Calculated properties

hydrogen at the Σ5 (310)[001] symmetric tilt grain boundary in fcc rhodium, most favorable segregation site, 1 solute per 0.91 nm² by r2SCAN → smallest H-Rh spacing around the H solute 1.84 angstrom, QTAIM charge of the H solute -0.12 e, H solute Voronoi volume 9.3 Å3